{"compound": "molybdenite (molybdenum(IV) sulfide)", "space_group": "P63/mmc", "system": "P at the S position, 2H polytype, at the measured lattice, charge -1, atom: Mo with 5 S at 2.39 to 2.41 Å and 1 P at 2.44 Å, 2.4 Å from the defect", "method": "HSE06 ΔSCF on r2SCAN geometries", "remark": "such values missed their lab check, which had only other elements", "Mo 3d binding energy shift with respect to the pristine bulk [eV]": -0.74}